ZnGaSbTe (space group R3m) was studied in r²SCAN+rVV10, where its volumetric mass density equals 5.63 g/cc and its cohesion energy equals 2.85 eV atom⁻¹.